Task: estimate the MACE-MPA-0+D3(BJ) (machine-learned potential) result for HgZnTe2 (space group P-4m2).
Answer: average volume per atom 31.8 Å^3/atom